Simulation summary

Formula	Space group	Case	Theory	Result
NiPtPd4Tl2	Cmmm	-	PBEsol	near-Fermi-level density of states (DOS, window half-width ≈ 0.4 eV) 0.973 states/eV per atom; electron spin polarization in an energy window around E_F -21.63 %; largest local spin magnetic moment μ_spin 0.480 Bohr magnetons; mixing enthalpy with respect to P4/mmm PtPd2Tl and P4/mmm NiPd2Tl 3.068 meV/atom
W4V8Zr4C7N	Fmm2	-	r2SCAN	near-Fermi-level density of states (DOS, window half-width ≈ 0.4 eV) 0.464 states/eV per atom; mixing enthalpy with respect to Pmma ZrV2WN2 and Pmma ZrV2WC2 9.281 meV/atom
Nb17MgC9	Cm	-	PBEsol	near-Fermi-level density of states (DOS, window half-width ≈ 0.4 eV) 0.512 states/eV per atom
IrRuY4	C2/c	Au on the Ir site (Au_Ir), 1 in 4	MS0	near-Fermi-level density of states (DOS, window half-width ≈ 0.4 eV) 0.838 states/eV per atom
Nb3Ru	Pm-3n	-	r2SCAN+SOC	near-Fermi-level density of states (DOS, window half-width ≈ 0.4 eV) 0.701 states/eV per atom
AlNbZrC	P-3m1	Sn on the Al site (Sn_Al), 1 in 8	r2SCAN	near-Fermi-level density of states (DOS, window half-width ≈ 0.4 eV) 0.360 states/eV per atom
YB2C	Pbam	N on the B site (N_B) (next to 1 B and 2 C), 1 in 16	PBEsol	near-Fermi-level density of states (DOS, window half-width ≈ 0.4 eV) 0.219 states/eV per atom
Al3CuZr3Si2	P31m	-	N12	near-Fermi-level density of states (DOS, window half-width ≈ 0.4 eV) 0.407 states/eV per atom
CrTa2S6	C2/m	neutral S vacancy (V_S) (next to 2 Cr and 1 Ta), 36-atom cell	r2SCAN+rVV10	near-Fermi-level density of states (DOS, window half-width ≈ 0.4 eV) 0.223 states/eV per atom; electron spin polarization in an energy window around E_F -16.96 %; net spin magnetisation per cell 11.32 Bohr magnetons; largest local spin magnetic moment μ_spin 3.026 Bohr magnetons
Y3Si4	Cmcm	-	LDA	near-Fermi-level density of states (DOS, window half-width ≈ 0.4 eV) 0.388 states/eV per atom
PdNi2Co3FeMn	P-1	-	HSE06	near-Fermi-level density of states (DOS, window half-width ≈ 0.4 eV) 0.233 states/eV per atom; electron spin polarization in an energy window around E_F -15.33 %; largest local spin magnetic moment μ_spin 3.906 Bohr magnetons
Pt2La3	R-3	-	PBEsol	near-Fermi-level density of states (DOS, window half-width ≈ 0.4 eV) 0.956 states/eV per atom